Simulation summary

Task: estimate the GGA-PBEsol result for Hg4Ag (I4/m).
Answer: volume 21 Å3/atom

Q: What does vdW-DF2 give for CSe2 (Pa-3) (under 3 GPa) (remark: doubtful: it includes the strain energy of another functional's geometry)?
A: The enthalpy with the P42/mnm phase taken as zero is -6.51 meV/atom.

Task: estimate the GGA-PBEsol result for A15 V3Ga (Pm-3n) (ferromagnetically ordered).
Answer: DOS near E_F (about ±0.2 eV) 1.829 states/eV per atom

Task: estimate the r2SCAN+rVV10 result for WMo2Ni (R-3m).
Answer: volume 15 Å3/atom